First-principles data

At the BLYP level, O4TiV in #65 (remark: doubtful: it includes the strain energy of another functional's geometry) shows an E_form of -2.9 eV/atom. At the GGA-PBEsol level, a (111) surface slab of Ir3Sc (slab thickness of about 9 Å) shows a vacuum work function of 4.6 eV. According to r2SCAN meta-GGA, a Mn-for-Ti substitution (MnTi) in C2TaTi in #123 (substitution level 1/8) has an energy of substitution of 3.1 eV. According to GGA-PBE, the (001) surface of AlW2 in Fmmm (13.1 Å film) has a density of electronic states g(E) within roughly 0.2 eV on either side of the Fermi level of 0.834 states/eV per atom. According to PBEsol+D3(BJ), ordered Mg0.375Cd0.125Hg0.25Zn0.25Te in #5 has a calculated energy band gap of 1.3 eV. At the BLYP level, Ni2Pd(100) in #71 (t_film = 5.3 Å) shows a density of electronic states g(E) within roughly 0.2 eV on either side of the Fermi level of 1.990 states/eV per atom, a spin polarization around the Fermi energy of -84.67 % and a maximum site-projected spin moment of 0.855 μB. At the rev-vdW-DF2 level, a neutral native Te interstitial (Te_i) in CrTe4W in #187 (cell size N_atoms = 24) shows a displacement d_max of the most displaced host atom of 1.760 Å. According to optB88-vdW, a (001) surface slab of ClCs (slab thickness of about 14 Å) (remark: doubtful) has an E_vac − E_CBM of 2.3 eV. At the GGA-PBEsol level, MgPb(100) in #51 (t_film = 8.0 Å) shows a mean nearest-neighbour distance of 3.173 Å, a slab thickness between the outermost nuclei of 5.276 Å and a smallest interatomic separation of 3.169 Å. According to PW91, MnP-type IrSi(100) in #62 (t_film = 16.7 Å) (remark: doubtful: it includes the strain energy of another functional's geometry) has a surface energy γ of 2.5 J m⁻². At the GGA-PBE level, the (010) surface of KSb2 in C2/m (8.4 Å film) shows a VBM depth below vacuum of 3.9 eV. At the GGA-PBEsol level, L12 Fe3Pt(111) (t_film = 4.2 Å) shows a density of electronic states g(E) within roughly 0.2 eV on either side of the Fermi level of 1.318 states/eV per atom, a spin polarization around the Fermi energy of -64.09 % and a maximum site-projected spin moment of 2.777 μB.